When Fe2Co3Ge (P-3m1) is calculated with MACE-MPA-0 (machine-learned potential), the G_VRH is 93.51 GPa, the polycrystalline Young's modulus (Hill) is 244.2 GPa, the second-order elastic constant C11 is 380.2 GPa, the second-order elastic constant C12 is 153.2 GPa, the second-order elastic constant C13 is 111.1 GPa and the second-order elastic constant C33 is 378.4 GPa.
We ran r2SCAN on Co2Ni2CuAl5 (P2/m) and found that its E_form is -0.5 eV per atom.